Calculated properties

Within r2SCAN meta-GGA, an O atom (of a hydroxyl; neighbours In at 2.15 Å (which has 5 O), In at 2.19 Å (6 O); H at 0.972 Å; 0.97 Å from the defect) at interstitial H (charge +1; as a hydroxyl; nearest metals Zn at 2.6 Å, In at 2.6 Å, In at 2.7 Å, Ga at 3.4 Å and Ga at 3.4 Å) in amorphous InGaZnO4 quenched at 270 K/ps (remark: not checked against measurements; a learned potential made the glass; without the cell's charged background, about 0.2 eV higher per unit of positive charge; with the core hole its sign may differ) is found to have an initial-state contribution to the O 1s binding energy shift from the average over O atoms in the defect-free film of 1.03 eV and an initial-state chemical shift of the O 1s XPS binding energy from the same atom's defect-free value of 1.54 eV.